DFT results

| Compound | Symmetry | Theory | Harmonic average of the effective mass of holes over crystal directions [m_e] |
|---|---|---|---|
| ZrSi5N8 | R-3m, #166 | r²SCAN | 0.645 |
| LiTaO3 | R-3c | r²SCAN | 1.706 |